ZnMgO2(110) surface (space group #123), d_slab = 6.4 Å; PBEsol+U; electron affinity 3.35 eV
In2TeSe (space group #8), ultrathin sheet, 1L nanosheet; LDA; ionization energy 5.85 eV
aluminum nitride(10-10) surface, d_slab = 5.4 Å; PBE; ionization energy 5.66 eV; vs measured: AlN (P63mc): ionisation energy = 9.5 eV (air-exposed epitaxial film, unchanged after sputter and anneal, synchrotron ARUPS)
ThNa2F6 (space group #189), neutral V_Na, 27-atom supercell; r2SCAN; mean outward shift of the defect site's first shell of neighbours -0.053 Å; largest shift of a host atom 0.588 Å
ferroelectric orthorhombic zirconia, N_O (3-fold site), 12.5% N-doped; r2SCAN; computed widest gap near the Fermi level 1.849 eV; computed gap between filled and empty levels 1.430 eV; vs measured: ZrO2 (phase not stated): band gap = 5.8 eV (gate oxide)
Al4As3N (space group #221); PW91 (remark: doubtful); density of states within about 0.4 eV of the Fermi level 0.302 states/eV per atom
CdZnP2S6 (space group C2); PBE+D3(BJ); volume 20.4 Å³/atom
W2C (space group Pbcn), (010) surface, 6.0 Å film; PBEsol; mean distance to the nearest neighbour 2.069 Å; distance between the film's outermost nuclei 4.666 Å; shortest distance between two atoms 2.037 Å
manganese aluminum boride MAB phase(100) surface, d_slab = 4.3 Å; PBEsol; mean distance to the nearest neighbour 1.999 Å; distance between the film's outermost nuclei 2.963 Å; shortest distance between two atoms 1.763 Å
beta-Si3N4 (space group P63/m), neutral H interstitial, 28-atom cell; PBEsol (remark: doubtful: the run may have ended in a false, metastable or unconverged electronic or spin state); net spin moment of the cell 0.000 μB; largest spin moment on one atom 0.000 μB
InAlSc2Y2N6 (space group #10); MACE-MPA-0 (machine-learned potential); volume 12.4 Å³/atom
Pb2TeS(110) surface (space group #123), d_slab = 12.6 Å; vdW-DF-cx; computed band gap 0.66 eV
Cd3HgSe4 (space group Pm); PBE; lattice constant a 7.169 Å; lattice constant b 4.391 Å; lattice constant c 7.597 Å; density 5.927 g/cm³; mean distance to the nearest neighbour 2.682 Å; β of the conventional cell 90.00 °
silicon carbide(11-20) surface (space group #187), d_slab = 6.2 Å; PBE; ionization energy 5.14 eV; vs measured: SiC (phase not stated): ionisation energy = 6.46 eV (p-type; sum of electron affinity and band gap)
Ge5Si7 (space group #156); MACE-MPA-0 (machine-learned potential); bulk modulus 82 GPa
KH3F4 (space group R-3c), neutral K vacancy, 32-atom cell, from the pure elements; PW91 (remark: doubtful: it includes the strain energy of another functional's geometry); formation energy 8.16 eV
Nb4C3 (space group R3m), (11-20) surface, 4.7 Å film; MACE-MPA-0 (machine-learned potential); surface energy 2.69 J/m2
indium oxide(001) surface (space group #12), d_slab = 6.6 Å; PBEsol; electron affinity 5.81 eV; vs measured: In2O3 (Ia-3): electron affinity = 4.5 eV
In3GaAl2P2As4 (space group P1); PBEsol; mean electron effective mass 0.06 m_e
VInC2 (space group #160); PBEsol; bulk modulus 148 GPa
Zr2Hf3N5 (space group #71), neutral Zr_Hf (site 2 of 2), 30-atom supercell; AM05; density of states within about 0.4 eV of the Fermi level 0.296 states/eV per atom
MoAl12 (space group Im-3); PBE; volume 16.8 Å³/atom
GeWTe3, sheet; revPBE; electron affinity 4.07 eV
IrPd (space group P4/mmm); WC; density of states within about 0.4 eV of the Fermi level 1.375 states/eV per atom